DFT results

formula; system; method; remark; result
180°-twisted PtS2 bilayer with AbC AcB stacking; layers pressed together at 8 GPa, registry given from bottom to top, anions as capital letters; rev-vdW-DF2; not checked against measurements; "ΔV (top vacuum − bottom vacuum) 180.4 mV; interlayer shear frequency ω_S in the rigid-layer model 35.1 cm^-1; rigid-layer breathing mode frequency 63.0 cm^-1; V_top − V_bottom (mean electrostatic potential at each layer's atoms) 163.7 mV"
α-In2Se3-structured bilayer Ga2S3 with cation coordination 6-4-4-6 and site sequence AcBbA BcCaB from bottom to top; site order: bottom to top, uppercase = anion; r²SCAN+rVV10; not checked against measurements; calculated band-gap energy 2.1 eV